DFT results

## RuNiCu4 [P4/mmm]
HSE06 results
bulk modulus B: 172 GPa

## TiCoIrAl [Pmmm, No. 47]
PET-OMat-S (machine-learned potential) results
bulk modulus B: 187 GPa

## Cu4SiGeS6 [Cm, No. 8]
PET-OMat-S (machine-learned potential) results
bulk modulus B: 74 GPa

## Sn4GeSi3 [Cm, No. 8]
PET-OMat-S (machine-learned potential) results
bulk modulus B: 49 GPa

## FeCd2Ag [P4/mmm]
HSE12s results
remark: doubtful
bulk modulus B: 68 GPa

## Y2PtPd [Fm-3m, No. 225]
PET-MAD-S 1.6 (machine-learned potential) results
bulk modulus B: 83 GPa

## Ba2MgRh [R3m, No. 160]
MACE-MPA-0 (machine-learned potential) results
bulk modulus B: 12 GPa

## MgHgCd2Te4 [Cm, No. 8]
PET-OMat-S (machine-learned potential) results
bulk modulus B: 33 GPa